With HSEsol, we obtain for tetragonal BaAgCuSiSe₄ [I4̄, No. 82] a theoretical smallest direct band-gap energy E_g,dir of 1.91 eV, a theoretical electronic band gap E_g with SOC included of 1.50 eV, a mass density of 5.57 g/cc and an E_compound − E_competing phases of 17 meV/atom.
With PBEsol, we obtain for orthorhombic CaRh₂O₄ [Cmcm, No. 63] a heat of formation of -1.4 eV per atom.
Calculations on hexagonal BeAl₂Si₂C₄ [P6₃/mmc, No. 194] with HSE06 yield a theoretical E_g of 1.1 eV.
With r²SCANh, we obtain for orthorhombic CoVO₄ [Cmcm, No. 63] a heat of formation of -2.0 eV per atom.